[r2SCAN+rVV10] VSe2 in P-6m2: heat of formation = -0.9 eV per atom
[DFT (r2SCAN)] Hf2TaVN2 in P4mm: heat of formation = -1.3 eV per atom
[r2SCAN+U+rVV10] Sc₂Ti₂O₇ in C2/c, No. 15: heat of formation = -3.6 eV per atom
[DFT (r2SCAN)] BaCu₂As₄ in Fddd, No. 70: heat of formation = -0.5 eV per atom
[r2SCAN+U] CaCr(PO₄)₂ in C2/m, No. 12: heat of formation = -2.6 eV per atom
[hybrid DFT (HSE06)] HgBeSe₂ in I4̄2d, No. 122: heat of formation = -0.6 eV per atom
[r2SCAN+D4] BiScS3 in P21/m: heat of formation = -1.3 eV per atom
[r2SCAN+U] Mg₄W₂O₉ in C2/c, No. 15: heat of formation = -2.6 eV per atom
[DFT (r2SCAN)] hcp Sc: heat of formation = 0.0 eV per atom
[rev-vdW-DF2] 4Hb-TaS₂: heat of formation = -1.1 eV per atom; vs experiment: TaS2 (hexagonal): formation enthalpy -354 kJ/mol (298 K)
[r2SCAN+rVV10] V₃Mn₄Al in Im3̄m, No. 229: heat of formation = -0.3 eV per atom
[DFT (r2SCAN)] MgZrAl₂ in P4/mmm, No. 123: heat of formation = -0.4 eV per atom
[r2SCANh] pyrochlore Ho₂Sn₂O₇: heat of formation = -2.9 eV per atom
[DFT (r2SCAN)] NdGeSi in Imma, No. 74: heat of formation = -0.6 eV per atom
[DFT (r2SCAN)] YVO3 in Pnma: heat of formation = -3.3 eV per atom
[DFT (r2SCAN)] Sc3TaN4 in R-3m: heat of formation = -2.0 eV per atom
[r2SCAN+rVV10] ThSiTe in I4/mmm, No. 139: heat of formation = -1.0 eV per atom
[DFT (r2SCAN)] Li4InSbO6 in C2: heat of formation = -2.0 eV per atom
[hybrid DFT (HSE06)] Ag₂ZnSiSe₃S in Cm, No. 8: heat of formation = -0.5 eV per atom
[DFT (r2SCAN)] Fe₂Sc₂Te₅ in Cmc2₁, No. 36: heat of formation = -0.7 eV per atom
[PBE0] corundum-type In₂O₃ in R3̄c, No. 167: heat of formation = -1.6 eV per atom; vs experiment: formation enthalpy -925.92 kJ/mol (α, 298 K)
[DFT (r2SCAN)] PbCr4S8 in F-43m: heat of formation = -0.8 eV per atom
[DFT (r2SCAN)] CrTiTe₄ in C2/m, No. 12: heat of formation = -0.6 eV per atom
[r2SCANh] Na₇SbO₆ in R3, No. 146: heat of formation = -1.6 eV per atom
[r2SCAN+rVV10] Cu2MgSnSe4 in I-4: heat of formation = -0.6 eV per atom
[r2SCAN+U+rVV10] VMo₂O₆ in P4₂/mnm, No. 136: heat of formation = -2.2 eV per atom
[r2SCANh] CuFeO₃ in R3̄, No. 148: heat of formation = -1.2 eV per atom
[DFT (r2SCAN)] CaPbF6 in Fm-3m: heat of formation = -2.9 eV per atom
[DFT (r2SCAN)] Pt₃Cu₄Zn in Immm, No. 71: heat of formation = -0.3 eV per atom
[r2SCAN+rVV10] Ag₂S₃ in Fdd2, No. 43: heat of formation = 0.0 eV per atom
[DFT (r2SCAN)] PTeO₅ in Pnma, No. 62: heat of formation = -1.6 eV per atom
[r2SCAN+rVV10] Hg₂Zn₂Te₃Se in C2, No. 5: heat of formation = -0.4 eV per atom